Relaxed structures from a DFT study of Ni on Ti's site in TiO2 (P42/mnm)

They can include metastable forms, forms that only their symmetry keeps from distorting, and reference structures, such as a clean host or a free molecule. Many lattices were held, and may come from another functional. Learned potentials proposed many of the starting structures, and made any amorphous part.

A supercell with the defect (1 Ni, 96 O and 47 Ti atoms, charge +2, net moment 2 μB), relaxed in HSE06:
144
Lattice="0 9.1924 8.8595 9.1924 0 -8.8595 0 9.1924 -8.8595" pbc="T T T"
Ni 9.19 9.192 -17.655
Ti 9.138 9.138 -14.761
O 7.792 7.79 -14.74
Ti 6.953 6.88 -13.266
O 8.301 10.086 -13.297
Ti 9.154 4.531 -11.818
O 7.78 7.781 -11.812
Ti 4.552 9.148 -11.841
O 6 10.602 -11.813
O 7.787 12.387 -11.808
Ti 9.163 13.753 -11.834
Ti 6.872 11.47 -10.383
O 8.298 5.488 -10.333
Ti 6.879 6.943 -10.35
O 5.488 8.295 -10.334
O 3.696 10.089 -10.322
O 8.298 10.087 -10.347
O 5.482 12.899 -10.332
O 8.304 14.691 -10.329
O 7.784 3.191 -8.864
O 5.994 5.997 -8.85
O 3.19 7.784 -8.863
O 7.788 7.791 -8.86
Ti 9.177 9.171 -8.949
Ti 4.61 9.263 -8.874
O 6.001 10.602 -8.862
O 3.159 12.354 -8.851
O 7.79 12.39 -8.857
Ti 9.167 13.824 -8.874
Ti 4.597 4.596 -8.762
O 1.321 10.519 -8.838
O 8.323 0.867 -7.413
Ti 6.968 2.308 -7.438
O 5.492 3.707 -7.372
O 3.704 5.492 -7.37
O 8.299 5.495 -7.38
Ti 6.889 6.861 -7.406
Ti 2.3 6.96 -7.434
O 0.865 8.324 -7.413
O 5.493 8.298 -7.376
O 3.695 10.081 -7.382
O 8.296 10.091 -7.403
Ti 2.192 11.394 -7.373
Ti 6.939 11.543 -7.408
O 5.48 12.896 -7.394
O 8.306 14.686 -7.378
Ti 6.831 16.041 -7.364
Ti 4.572 13.764 -5.969
O 6.011 1.394 -5.905
O 3.198 3.193 -5.882
O 7.797 3.177 -5.914
Ti 4.589 4.593 -5.867
O 1.393 6.012 -5.905
O 6.014 6.009 -5.883
O 3.177 7.797 -5.914
O 7.799 7.795 -5.905
Ti 4.612 9.154 -5.935
O 1.402 10.591 -5.89
O 5.999 10.6 -5.899
O 3.191 12.38 -5.911
O 7.78 12.382 -5.905
O 6 15.191 -5.916
Ti 2.355 2.325 -4.48
Ti 6.866 2.283 -4.47
Ti 2.27 6.859 -4.459
Ti 6.946 6.898 -4.478
O 8.299 10.092 -4.459
Ti 2.379 11.481 -4.451
Ti 6.839 11.457 -4.466
O 5.496 3.711 -4.42
O 3.71 5.495 -4.422
O 8.297 5.504 -4.42
O 0.893 8.301 -4.437
O 5.501 8.298 -4.424
O 3.71 10.095 -4.42
O 0.897 12.908 -4.423
O 5.491 12.895 -4.428
O 3.701 14.686 -4.429
O 8.287 14.671 -4.419
O 5.473 17.483 -4.421
Ti 9.191 9.193 -3.162
O 1.411 6.003 -2.955
Ti 4.582 9.136 -2.961
Ti 0.065 9.261 -2.996
O 3.201 12.395 -2.952
Ti 4.629 13.825 -3.027
O 3.159 3.16 -2.946
Ti 4.699 4.698 -2.938
O 6.022 6.024 -2.939
O 3.195 7.787 -2.95
O 7.843 7.842 -2.906
O 1.407 10.601 -2.95
O 6.031 10.583 -2.934
O 7.805 12.354 -2.922
O 1.391 15.225 -2.933
O 5.992 15.186 -2.945
O 3.162 16.997 -2.923
Ti 2.288 2.3 -1.551
O 0.894 3.7 -1.467
O 3.706 5.484 -1.473
Ti 2.285 6.872 -1.516
O 0.894 8.299 -1.487
O 5.495 8.307 -1.474
O 3.708 10.095 -1.475
Ti 2.314 11.56 -1.494
Ti 6.745 11.611 -1.487
O 0.903 12.902 -1.477
O 5.472 12.91 -1.476
O 3.716 14.667 -1.477
Ti 2.418 15.942 -1.482
Ti 6.934 6.956 -1.432
O 8.322 10.059 -1.338
O 0.863 17.514 -1.338
Ti 4.486 4.484 -0.028
Ti 0.023 4.668 -0.028
O 1.41 6.003 -0.002
O 6.054 6.058 0.002
O 3.197 7.791 0.002
O 7.865 7.872 -0.014
Ti 4.574 9.237 -0.022
O 1.401 10.598 -0.003
O 6 10.606 -0.001
O 3.194 12.391 0.004
O 1.412 15.194 0
Ti 2.252 11.446 1.43
O 0.893 3.693 1.483
O 3.702 5.482 1.467
Ti 2.36 6.941 1.457
O 0.899 8.298 1.453
O 5.495 8.305 1.486
O 3.701 10.092 1.479
O 0.899 12.894 1.485
Ti 0.011 9.203 2.814
Ti 0.04 4.569 2.936
Ti 4.639 9.184 2.935
O 1.401 10.591 2.947
Ti 0.032 13.778 2.932
O 1.407 6.001 2.961
O 3.189 7.782 2.954
Ti 2.271 6.848 4.404
O 0.901 8.3 4.403
O 3.687 10.083 4.439
O 0.889 12.88 4.434
O 1.347 10.539 5.982

A supercell with the defect (1 Ni, 96 O and 47 Ti atoms, charge +2, net moment 4 μB), relaxed in HSE06:
144
Lattice="0 9.1924 8.8595 9.1924 0 -8.8595 0 9.1924 -8.8595" pbc="T T T"
O 7.776 7.773 -14.752
Ti 9.145 9.149 -14.83
O 8.292 5.485 -13.274
Ti 6.968 6.906 -13.252
O 5.481 8.296 -13.277
O 8.299 10.086 -13.297
Ti 9.185 13.766 -11.85
Ti 9.147 4.547 -11.816
O 7.789 7.791 -11.803
Ti 4.545 9.157 -11.836
O 6.005 10.604 -11.814
O 7.786 12.397 -11.807
Ti 6.88 11.486 -10.384
O 8.301 5.49 -10.333
Ti 6.852 6.928 -10.333
O 5.491 8.298 -10.332
O 3.708 10.099 -10.33
O 8.3 10.092 -10.345
O 5.48 12.893 -10.343
O 8.281 14.713 -10.305
O 7.791 3.193 -8.862
O 5.998 6 -8.852
O 3.19 7.792 -8.862
O 7.789 7.79 -8.858
Ti 4.619 9.276 -8.874
O 6.003 10.606 -8.858
O 7.789 12.396 -8.855
Ti 9.163 13.822 -8.873
Ti 4.59 4.592 -8.768
Ni 0.009 9.202 -8.824
O 3.196 12.391 -8.847
O 7.799 16.997 -8.848
O 8.316 0.881 -7.402
Ti 6.961 2.311 -7.437
O 5.492 3.705 -7.377
O 3.704 5.493 -7.375
O 8.301 5.498 -7.377
Ti 6.922 6.89 -7.424
Ti 2.304 6.961 -7.438
O 0.879 8.318 -7.404
O 5.498 8.3 -7.377
O 3.71 10.089 -7.375
O 8.297 10.095 -7.399
Ti 2.249 11.443 -7.4
Ti 6.929 11.547 -7.401
O 5.486 12.895 -7.375
O 8.285 14.707 -7.392
Ti 6.76 15.959 -7.302
O 6.012 1.392 -5.905
O 3.187 3.182 -5.887
O 7.798 3.186 -5.91
Ti 4.638 4.64 -5.872
O 1.39 6.013 -5.906
O 6.01 6.006 -5.892
O 3.186 7.796 -5.91
O 7.8 7.797 -5.912
Ti 4.62 9.144 -5.939
O 1.406 10.593 -5.896
O 6.003 10.6 -5.895
O 3.194 12.383 -5.888
O 7.783 12.389 -5.9
Ti 4.529 13.723 -5.947
O 5.98 15.17 -5.864
Ti 6.878 2.272 -4.459
Ti 2.262 6.873 -4.463
Ti 6.956 6.909 -4.479
Ti 6.849 11.457 -4.463
O 5.485 3.697 -4.432
O 3.696 5.484 -4.434
O 8.3 5.508 -4.421
O 0.893 8.299 -4.435
O 5.505 8.301 -4.425
O 3.71 10.088 -4.41
O 8.294 10.087 -4.449
Ti 2.327 11.429 -4.446
O 0.892 12.907 -4.414
O 5.487 12.886 -4.413
O 3.694 14.68 -4.414
Ti 9.178 9.179 -3.146
O 3.176 3.179 -2.964
Ti 4.528 4.528 -2.962
O 1.411 6.005 -2.955
O 5.989 5.992 -2.986
Ti 0.031 9.223 -3.023
Ti 4.587 9.156 -2.969
Ti 4.626 13.819 -3.02
O 3.204 7.787 -2.948
O 7.808 7.809 -2.904
O 1.405 10.6 -2.947
O 6.032 10.578 -2.929
O 3.195 12.39 -2.945
O 7.806 12.359 -2.923
O 1.385 15.223 -2.928
O 5.995 15.189 -2.936
O 3.167 16.999 -2.922
Ti 6.774 6.789 -1.562
Ti 2.245 2.268 -1.482
O 0.903 3.711 -1.471
O 3.698 5.481 -1.484
Ti 2.294 6.878 -1.525
O 0.899 8.301 -1.487
O 5.514 8.288 -1.451
O 3.716 10.089 -1.473
Ti 2.31 11.564 -1.513
Ti 6.76 11.606 -1.483
O 0.896 12.909 -1.474
O 5.476 12.906 -1.47
O 3.713 14.669 -1.47
Ti 2.414 15.955 -1.485
O 8.319 10.064 -1.357
O 0.871 17.511 -1.36
Ti 0.015 9.207 -0.104
O 1.43 1.431 0.003
Ti 4.535 4.535 -0.027
Ti 0.034 4.67 -0.031
O 1.412 6.006 0.002
O 5.989 5.995 0.005
O 3.203 7.79 0.005
Ti 4.574 9.223 -0.024
O 1.404 10.599 0.003
O 6.012 10.597 0.001
O 3.195 12.392 0.005
O 1.403 15.205 0
Ti 2.287 11.464 1.432
O 0.9 3.706 1.488
O 3.702 5.487 1.486
Ti 2.357 6.933 1.458
O 0.902 8.298 1.46
O 5.516 8.287 1.476
O 3.709 10.087 1.481
O 0.893 12.903 1.485
Ti 0.012 9.206 2.808
Ti 0.023 4.563 2.925
Ti 4.651 9.188 2.943
O 1.4 10.591 2.947
Ti 0.045 13.776 2.941
O 1.408 6.003 2.965
O 3.195 7.783 2.96
Ti 2.271 6.857 4.393
O 0.895 8.294 4.412
O 3.69 10.08 4.434
Ti 2.337 11.503 4.355
O 0.888 12.882 4.429
O 1.345 10.539 5.989
